Simulation summary

crystal, case, functional, remark, result
a-InGaZnO (In:Ga:Zn = 1:3:6), "Ga atom (neighbours O at 1.80, 1.82, 1.85 and 1.90 Å; nearest metal Zn at 3.13 Å; 6.89 Å from the defect) at an O vacancy holding one H (charge 0; as H on metal; the missing O was bonded to 4 Zn; nearest metals Zn at 1.8 Å, Zn at 2.2 Å, Zn at 2.8 Å, Zn at 2.9 Å and In at 3.4 Å)", DFT (r2SCAN), not checked against measurements; a learned potential made the glass; it may ionize in a larger cell; this method's Ga and In couplings were 30 to 70% too small in two measured radicals; the isotropic part lacks core polarization; this form is never the stable one in HSE06, isotropic ⁶⁹Ga hyperfine coupling 132 MHz; principal ⁶⁹Ga hyperfine value (smallest in size) 128 MHz; principal ⁶⁹Ga hyperfine value (middle in size) 128 MHz; principal ⁶⁹Ga hyperfine value (largest in size) 142 MHz
low-density a-InGaZnO4 model with ρ = 4.75 g·cm⁻³, metal with the most spin at an O vacancy holding one H (charge 0; with one electron trapped on metals), HSE06 on r²SCAN geometries, not checked against measurements; a learned potential made the glass; this method's Ga and In couplings were 30 to 70% too small in two measured radicals; the isotropic part lacks core polarization; such forms are almost never the stable ones; most sites may ionize in a larger cell, isotropic ⁶⁹Ga hyperfine coupling (mean over 5 sites where that is Ga) 2637 MHz; isotropic ⁶⁹Ga hyperfine coupling (lowest of 5 sites where that is Ga) 1786 MHz; isotropic ⁶⁹Ga hyperfine coupling (highest of 5 sites where that is Ga) 4413 MHz; scatter (1σ) of the isotropic ⁶⁹Ga hyperfine coupling (over 5 sites where that is Ga) 1057 MHz
a-Ga-Zn-O (cation ratio Ga:Zn = 5:1), "Ga atom (neighbours O at 1.86, 1.87, 1.92 and 1.93 Å; H at 1.74 Å; nearest metal Ga at 2.89 Å; 1.74 Å from the defect) at an O vacancy holding one H (charge 0; as H on metal; the missing O was bonded to 2 Ga and 2 Zn; nearest metals Zn at 1.8 Å, Ga at 1.9 Å, Ga at 2.0 Å, Zn at 2.2 Å and Ga at 3.3 Å)", LAK on r²SCAN geometries, not checked against measurements; a learned potential made the glass; it may ionize in a larger cell; the isotropic part lacks core polarization; this form is never the stable one in HSE06, isotropic ⁶⁹Ga hyperfine coupling 211 MHz; principal ⁶⁹Ga hyperfine value (smallest in size) 199 MHz; principal ⁶⁹Ga hyperfine value (middle in size) 200 MHz; principal ⁶⁹Ga hyperfine value (largest in size) 235 MHz
a-In-Ga-O (cation ratio In:Ga = 1:5), "Ga atom (neighbours O at 1.81, 1.88 and 2.00 Å; nearest metal Ga at 2.81 Å; 3.19 Å from the defect) with the most spin in its sphere at an O vacancy holding one H (charge 0; as H on metal; the missing O was bonded to 3 Ga; nearest metals Ga at 2.1 Å, Ga at 2.3 Å, Ga at 2.5 Å, Ga at 3.2 Å and In at 3.4 Å)", DFT (r2SCAN), not checked against measurements; a learned potential made the glass; this method's Ga and In couplings were 30 to 70% too small in two measured radicals; the isotropic part lacks core polarization; this form is never the stable one in HSE06, isotropic ⁶⁹Ga hyperfine coupling 2665 MHz; principal ⁶⁹Ga hyperfine value (smallest in size) 2595 MHz; principal ⁶⁹Ga hyperfine value (middle in size) 2598 MHz; principal ⁶⁹Ga hyperfine value (largest in size) 2802 MHz
a-Ga-Zn-O (cation ratio Ga:Zn = 2:1), "Ga atom (neighbours O at 1.90, 1.91 and 1.97 Å; nearest metal Zn at 2.87 Å; 4.04 Å from the defect) with the most spin in its sphere at an O vacancy holding one H (charge 0; as H on metal; the missing O was bonded to 2 Ga and 1 Zn; nearest metals Ga at 1.8 Å, Ga at 1.8 Å, Zn at 2.2 Å, Ga at 3.0 Å and Zn at 3.1 Å)", HSE06 on r²SCAN geometries, not checked against measurements; a learned potential made the glass; this method's Ga and In couplings were 30 to 70% too small in two measured radicals; the isotropic part lacks core polarization; this form is never the stable one in HSE06, isotropic ⁶⁹Ga hyperfine coupling 4204 MHz; principal ⁶⁹Ga hyperfine value (smallest in size) 4126 MHz; principal ⁶⁹Ga hyperfine value (middle in size) 4126 MHz; principal ⁶⁹Ga hyperfine value (largest in size) 4361 MHz
a-InGaZnO (In:Ga:Zn = 4:2:3), "Ga atom (neighbours O at 1.82 and 1.97 Å; H at 1.68 Å; nearest metal Zn at 2.76 Å; 1.68 Å from the defect) with the most spin in its sphere at an O vacancy holding one H (charge 0; as H on metal; the missing O was bonded to 1 In, 1 Ga and 1 Zn; nearest metals Ga at 2.1 Å, Zn at 2.2 Å, In at 2.5 Å, Zn at 3.0 Å and Zn at 3.5 Å)", HSE06 on r²SCAN geometries, not checked against measurements; a learned potential made the glass; it may ionize in a larger cell; this method's Ga and In couplings were 30 to 70% too small in two measured radicals; the isotropic part lacks core polarization; this form is never the stable one in HSE06, isotropic ⁶⁹Ga hyperfine coupling 2857 MHz; principal ⁶⁹Ga hyperfine value (smallest in size) 2778 MHz; principal ⁶⁹Ga hyperfine value (middle in size) 2781 MHz; principal ⁶⁹Ga hyperfine value (largest in size) 3012 MHz
amorphous Ga-Zn oxide (Ga:Zn = 1:2), "Ga atom (neighbours O at 1.81, 1.82, 1.89 and 1.94 Å; nearest metal Zn at 2.86 Å; 3.39 Å from the defect) at an O vacancy holding one H (charge 0; as H on metal; the missing O was bonded to 2 Ga and 1 Zn; nearest metals Zn at 1.6 Å, Ga at 2.0 Å, Ga at 2.6 Å, Ga at 3.2 Å and Zn at 3.2 Å)", DFT (r2SCAN), not checked against measurements; a learned potential made the glass; it may ionize in a larger cell; this method's Ga and In couplings were 30 to 70% too small in two measured radicals; the isotropic part lacks core polarization; this form is never the stable one in HSE06, isotropic ⁶⁹Ga hyperfine coupling 69.5 MHz; principal ⁶⁹Ga hyperfine value (smallest in size) 66.7 MHz; principal ⁶⁹Ga hyperfine value (middle in size) 67.2 MHz; principal ⁶⁹Ga hyperfine value (largest in size) 74.7 MHz
amorphous Ga-Zn oxide (Ga:Zn = 1:1), "Ga atom (neighbours O at 1.79, 1.85 and 1.87 Å; H at 1.64 Å; nearest metal Zn at 3.01 Å; 1.64 Å from the defect) at an O vacancy holding one H (charge 0; as H on metal; the missing O was bonded to 2 Ga and 1 Zn; nearest metals Ga at 1.7 Å, Ga at 1.9 Å, Zn at 2.3 Å, Zn at 3.0 Å and Zn at 3.3 Å)", DFT (r2SCAN), not checked against measurements; a learned potential made the glass; it may ionize in a larger cell; this method's Ga and In couplings were 30 to 70% too small in two measured radicals; the isotropic part lacks core polarization; this form is never the stable one in HSE06, isotropic ⁶⁹Ga hyperfine coupling 634 MHz; principal ⁶⁹Ga hyperfine value (smallest in size) 603 MHz; principal ⁶⁹Ga hyperfine value (middle in size) 604 MHz; principal ⁶⁹Ga hyperfine value (largest in size) 694 MHz
a-In-Ga-O (cation ratio In:Ga = 1:2), "Ga atom (neighbours O at 1.86, 1.91, 1.93 and 1.97 Å; nearest metal In at 3.08 Å; 2.0 Å from the defect) at an O vacancy (charge +1; the missing O was bonded to 1 In and 2 Ga; nearest metals Ga at 2.0 Å, In at 2.0 Å, Ga at 2.5 Å, Ga at 3.0 Å and Ga at 3.4 Å)", DFT (r2SCAN), not checked against measurements; a learned potential made the glass; this method's Ga and In couplings were 30 to 70% too small in two measured radicals; the isotropic part lacks core polarization; this form is never the stable one in HSE06, isotropic ⁶⁹Ga hyperfine coupling 283 MHz; principal ⁶⁹Ga hyperfine value (smallest in size) 268 MHz; principal ⁶⁹Ga hyperfine value (middle in size) 270 MHz; principal ⁶⁹Ga hyperfine value (largest in size) 311 MHz
a-In-Ga-O (cation ratio In:Ga = 2:1), "Ga atom (neighbours O at 1.82, 1.87, 1.94 and 1.99 Å; nearest metal Ga at 2.91 Å; 2.08 Å from the defect) at an O vacancy with one H 2.7 Å away (charge 0; as H on metal; the missing O was bonded to 2 In and 2 Ga; the metals nearest to the vacant site are In at 1.9 Å, Ga at 2.1 Å, In at 2.2 Å, Ga at 2.5 Å and Ga at 3.6 Å)", DFT (r2SCAN), not checked against measurements; a learned potential made the glass; this method's Ga and In couplings were 30 to 70% too small in two measured radicals; the isotropic part lacks core polarization; this form is never the stable one in HSE06, isotropic ⁶⁹Ga hyperfine coupling 599 MHz; principal ⁶⁹Ga hyperfine value (smallest in size) 567 MHz; principal ⁶⁹Ga hyperfine value (middle in size) 568 MHz; principal ⁶⁹Ga hyperfine value (largest in size) 662 MHz
Ga2O3 (amorphous), "Ga atom (neighbours O at 1.83, 1.85, 1.90, 1.99 and 2.08 Å; nearest metal Ga at 2.69 Å; 4.86 Å from the defect) at an O vacancy holding one H (charge 0; as H on metal; the missing O was bonded to 3 Ga; nearest metals Ga at 1.9 Å, Ga at 2.1 Å, Ga at 2.1 Å, Ga at 3.1 Å and Ga at 3.6 Å)", DFT (r2SCAN), not checked against measurements; a learned potential made the glass; this method's Ga and In couplings were 30 to 70% too small in two measured radicals; the isotropic part lacks core polarization; this form is never the stable one in HSE06, isotropic ⁶⁹Ga hyperfine coupling 141 MHz; principal ⁶⁹Ga hyperfine value (smallest in size) 137 MHz; principal ⁶⁹Ga hyperfine value (middle in size) 138 MHz; principal ⁶⁹Ga hyperfine value (largest in size) 147 MHz